Computed values

r²SCAN gives triclinic Gd2Co2B3C [P1, triclinic] a density of states within about 0.4 eV of the Fermi level of 0.478 states/eV per atom, a spin polarisation near the Fermi level of 5.08 %, a largest spin moment on one atom of 7.029 μB and an energy of mixing from GdCoC2 and GdCoB2 in the Cc structure of 4.369 meV/atom.